Computed values

GFN1-xTB (tight binding) run on tetragonal GeSi4C5 (I-4m2, No. 119), biaxially strained by +1.6% in the (001) plane finished: V/N = 12 A^3/atom